Computed values

- SiSiSi on Rh(111): RPBE//rev-vdW-DF2 (remark: the same calculation in rev-vdW-DF2 missed its lab check; an adsorbate's atoms are at most weakly bonded to each other) energy of formation from SiH4(g) and H2(g) -3.06 eV
- cyclic CCH(O)CH2CH2CHCH adsorbed on the Ru(10-11) surface: optB88-vdW//rev-vdW-DF2 (remark: the same calculation in rev-vdW-DF2 missed its lab check) ΔEf (vs. H2O(g), CH4(g), H2(g)) 4.53 eV
- CCCCC* on the Si-terminated RhSi(011) surface (MnP structure type, axes b < a < c): optB88-vdW//rev-vdW-DF2 (remark: the same calculation in rev-vdW-DF2 missed its lab check) energy of formation from CH4(g) and H2(g) 10.07 eV
- SiH3 adsorbed on the Mo(110) surface precovered with 4.5 × 10^14 N(CH3)2/cm², slab cell with a surface area of 1.12 nm²: optB88-vdW//rev-vdW-DF2 (remark: the same calculation in rev-vdW-DF2 missed its lab check on clean surfaces; the layer rearranges into a higher form than its reference, and a lower one may exist) energy of formation from SiH4(g) and H2(g) -1.39 eV, change in adsorbate binding energy from the clean surface (positive = weakened, negative = strengthened) 0.56 eV
- atomic Cu adsorbed on Al-terminated θ-CuAl2(001) precovered with 21.9 Cu per nm², slab cell with a surface area of 1.46 nm²: RPBE//rev-vdW-DF2 (remark: the same calculation in rev-vdW-DF2 missed its lab check on clean surfaces; the surface itself rearranges; the layer rearranges into a lower form than its reference; the layer has a lower arrangement that the search missed; the layer is metastable) ΔEf (reference: Cu(s)) 0.38 eV, change in adsorbate binding energy from the clean surface (positive = weakened, negative = strengthened) 0.05 eV
- H/Al3Sc(111) (Al/Sc termination, Cl precoverage 8.6 nm⁻²), slab cell with a surface area of 1.16 nm²: RPBE//rev-vdW-DF2 (remark: the same calculation in rev-vdW-DF2 missed its lab check on clean surfaces) H2(g)-referenced formation energy -0.12 eV, change in adsorbate binding energy from the clean surface (positive = weakened, negative = strengthened) 0.18 eV
- CH3NC adsorbed on Al/Ir-terminated IrAl(110): rev-vdW-DF2 (remark: this method missed its lab check) ΔEf (vs. CH4(g), NH3(g), H2(g)) 2.14 eV
- interstitial O in loosely packed, low-density amorphous InGaZnO4 (5.24 g/cm³), at a site where it rests at charge 0 as a peroxide ion, with O bonded to Ga at 1.93 Å, In at 2.14 Å, and O bonded to In at 2.24 Å, Zn at 2.31 Å, In at 2.31 Å, Fermi level at the conduction band minimum, against ½O2: HISS (remark: a learned potential made the glass; not checked against measurements, and a related check on crystals missed; one site in one model) formation energy of the defect in the 0 charge state 0.89 eV, formation energy of the defect in the -2 charge state -1.28 eV